Simulation summary

| crystal | symmetry | system | method | remark | ⁵¹V principal hyperfine parameter Aii closest to zero [MHz] | A(⁵¹V) principal value (second largest in magnitude) [MHz] | largest-magnitude principal value of the ⁵¹V hyperfine tensor [MHz] | ⁵¹V isotropic HFCC (core polarisation only) [MHz] |
|---|---|---|---|---|---|---|---|---|
| Si2N2O | Cmc21 | vanadium (V, which isn't a vacancy) on Si's site, charge -2, spin 3/2, about C1 symmetry, nucleus: V with 1 O at 1.92 Å and 3 N at 2.04 to 2.05 Å, part of the defect and with the most spin | hybrid DFT (HSE06) | transition-metal guests' couplings missed their lab check; the orbital term is left out, and may be large | -77.6 | -102 | -108 | -213 |